First-principles data

At the r²SCAN level, a thin (001)-oriented layer of AuRa2O3 (thickness: approx. 13 Å, indexing: ordered cell, substitution: Sr for outermost Ra) shows a workfunction of 2.12 eV. At the r²SCAN level, neutral antisite tellurium on the selenium sublattice in a sheet of TiZrSe2Te2 (calculated in a cell of 36 atoms) shows a workfunction of 5.13 eV. At the r²SCAN level, a (010)-oriented surface of InTi5 (Amm2, orthorhombic) (7.3 Å thin film) shows a workfunction of 3.36 eV. At the r²SCAN level, a (100)-oriented surface of AuScBa (P4/nmm, tetragonal) (12.0 Å thin film) shows a workfunction of 2.52 eV.